{"formula": "clean TiN(100) vs. a-SiO₂ with 4.1 OH/nm²", "case": "initial uptake of RuO4 after the inhibitor 1,3-dimethylimidazol-2-ylidene (100 Pa; a full layer wherever it stays), partial pressure of the precursor: 10 Pa", "xc": "transition-state theory on r²SCAN+rVV10 (no better than guessing on published processes)", "remark": "this method missed its lab check on sticking probabilities; first steps on ideal surfaces, not a film's selectivity; one patch of a glass that a learned potential made; the limits are for a further step that takes 1 s or no time; the slab has a lower form; this approach missed its lab check on selectivity; uptake on SiO2 may be too high; uptake on TiN(100) is rough", "lower limit of log10 of the uptake rate on TiN(100) over that on SiO2 (350 °C)": 9.1, "upper limit of log10 of the uptake rate on TiN(100) over that on SiO2 (350 °C)": 21.1}